Calculated properties

Calculations on the (11-20) surface of YScAsTe (space group R3m) (6.0 Å film) with optPBE-vdW yield a density of states within about 0.2 eV of the Fermi level of 0.653 states/eV per atom.
With BEEF-vdW, we obtain for a (100) slab of U₂Rh₂In (space group #127) (7.5 Å thick film) a density of states within about 0.2 eV of the Fermi level of 1.950 states/eV per atom, a spin polarisation near the Fermi level of 72.03 % and a largest spin moment on one atom of 2.541 μB.
Calculations on a (101) slab of MoCr₈ (space group #139) (5.4 Å thick film) with hybrid DFT (HSE06) yield a density of states within about 0.2 eV of the Fermi level of 0.783 states/eV per atom.
With DFT (r2SCAN), we obtain for a (100) slab of CaIrPtSi₂ (space group #129) (8.2 Å thick film) a density of states within about 0.2 eV of the Fermi level of 0.489 states/eV per atom.
Calculations on a (10-10) film of CaMgAu2 (about 9 Å thick (on the ordered crystal's own axes)) with vdW-DF-C09 yield a density of states within about 0.2 eV of the Fermi level of 0.392 states/eV per atom.
With optPBE-vdW, we obtain for Pd₂Te₃ (space group #166) a density of states within about 0.2 eV of the Fermi level of 0.413 states/eV per atom.
Calculations on a (11-20) film of IrRhNi2Al4 (about 8 Å thick ({110} on the underlying cubic axes), with Ga for the outermost Al) with DFT (r2SCAN) yield a density of states within about 0.2 eV of the Fermi level of 0.402 states/eV per atom.
With hybrid DFT (HSE06), we obtain for a (0001) slab of V (space group #229) (10.6 Å thick film) a density of states within about 0.2 eV of the Fermi level of 0.952 states/eV per atom.
With DFT (r2SCAN), we obtain for the (100) surface of Ag7Cu (space group Cmmm) (15.5 Å film) a density of states within about 0.2 eV of the Fermi level of 0.252 states/eV per atom.
Calculations on a (110) slab of Ti₅WCo₄ (space group #123) (4.3 Å thick film) with r2SCAN+rVV10 (remark: doubtful) yield a density of states within about 0.2 eV of the Fermi level of 0.904 states/eV per atom.
With HISS, we obtain for the (001) surface of Co2Pt4Ni3 (space group C2/m) (12.8 Å film) a density of states within about 0.2 eV of the Fermi level of 0.282 states/eV per atom, a spin polarisation near the Fermi level of -14.30 % and a largest spin moment on one atom of 2.310 μB.
With r2SCAN+rVV10, we obtain for a (100) slab of YbNi₂P₂ (space group #139) (11.5 Å thick film) (remark: doubtful) a density of states within about 0.2 eV of the Fermi level of 1.046 states/eV per atom.
With DFT (r2SCAN), we obtain for a (100) slab of HfZrN₂ (space group #59) (14.1 Å thick film) a density of states within about 0.2 eV of the Fermi level of 0.379 states/eV per atom.
Calculations on Ba5Ca (space group P-62m) with r2SCAN+SOC yield a density of states within about 0.2 eV of the Fermi level of 1.476 states/eV per atom.
With hybrid DFT (HSE06), we obtain for a (112̄0)-oriented film of In₂AuCoSb₂ (slab thickness of about 9 Å, surface indexed in the ordered cell) a density of states within about 0.2 eV of the Fermi level of 0.391 states/eV per atom.
With DFT (PBEsol), we obtain for Sr₂Pd₃ (space group #64) a density of states within about 0.2 eV of the Fermi level of 0.280 states/eV per atom, a shear modulus (Hill average) of 26.43 GPa, a Young's modulus (Hill average) of 70.32 GPa, a Poisson's ratio (Hill average) of 0.330, a longitudinal speed of sound in a polycrystal of 3.796 km/s and a transverse speed of sound in a polycrystal of 1.911 km/s.
With hybrid DFT (HSE06), we obtain for a (001)-oriented film of FeCoNi (about 11 Å thick, orientation given in the ordered crystal's axes, with aluminum in place of the outermost iron) (remark: doubtful) a density of states within about 0.2 eV of the Fermi level of 0.255 states/eV per atom.
Calculations on a (100) slab of V₇Ru (space group #139) (8.4 Å thick film) with DFT (PBEsol) yield a density of states within about 0.2 eV of the Fermi level of 1.134 states/eV per atom.
Calculations on the (001) surface of CoS2 (space group Pa-3) (10.8 Å film) with DFT (PBEsol) (remark: doubtful) yield a density of states within about 0.2 eV of the Fermi level of 0.541 states/eV per atom and a largest spin moment on one atom of 0.261 μB.
Calculations on the (010) surface of Sr3InAlSi2 (space group Imm2) (7.2 Å film) with DFT (r2SCAN) (remark: doubtful) yield a density of states within about 0.2 eV of the Fermi level of 0.564 states/eV per atom.
Calculations on a (100) slab of CaNiAsN (space group #129) (5.5 Å thick film) with DFT (r2SCAN) yield a density of states within about 0.2 eV of the Fermi level of 0.359 states/eV per atom.
With DFT (PBEsol), we obtain for a (110) slab of MnNiSn (space group #216) (4.1 Å thick film) a density of states within about 0.2 eV of the Fermi level of 0.949 states/eV per atom and a largest spin moment on one atom of 3.602 μB.
With DFT (PBEsol), we obtain for a (010) slab of FePd₅ (space group #65) (5.7 Å thick film) a density of states within about 0.2 eV of the Fermi level of 1.069 states/eV per atom, a spin polarisation near the Fermi level of -19.89 % and a largest spin moment on one atom of 3.368 μB.
With hybrid DFT (HSE06), we obtain for MnFe3Co2 (space group Cmmm) a density of states within about 0.2 eV of the Fermi level of 0.214 states/eV per atom, a spin polarisation near the Fermi level of -11.86 % and a largest spin moment on one atom of 3.576 μB.
With DFT-LDA, we obtain for the (10-10) surface of Mg3CuAl3Ge2 (space group P-62m) (5.8 Å film) a density of states within about 0.2 eV of the Fermi level of 0.569 states/eV per atom.
Calculations on the (100) surface of SrMg4Ga2 (space group Cmmm) (4.5 Å film) with DFT (r2SCAN) (remark: doubtful) yield a density of states within about 0.2 eV of the Fermi level of 0.598 states/eV per atom.
Calculations on TaCuZn₂ (space group #99) with HISS+SOC yield a density of states within about 0.2 eV of the Fermi level of 0.306 states/eV per atom and a mean Fermi velocity of 8.307 10⁵ m/s.
Calculations on NiAuSn₆ (space group #148) with r2SCAN+rVV10 yield a density of states within about 0.2 eV of the Fermi level of 0.387 states/eV per atom.
Calculations on a (0001) slab of VMo₆ (space group #166) (18.8 Å thick film) with DFT (r2SCAN) yield a density of states within about 0.2 eV of the Fermi level of 0.566 states/eV per atom.
With WC, we obtain for a (100) slab of Rh₄InSn₆ (space group #121) (10.3 Å thick film) a density of states within about 0.2 eV of the Fermi level of 0.453 states/eV per atom.
Calculations on a (110) slab of Cu₅P₂ (space group #72) (10.2 Å thick film) with hybrid DFT (HSE06) yield a density of states within about 0.2 eV of the Fermi level of 0.316 states/eV per atom.
Calculations on a (010) slab of GdFeC₂ (space group #38) (13.5 Å thick film) with DFT (r2SCAN) yield a density of states within about 0.2 eV of the Fermi level of 0.408 states/eV per atom, a spin polarisation near the Fermi level of -9.93 % and a largest spin moment on one atom of 7.008 μB.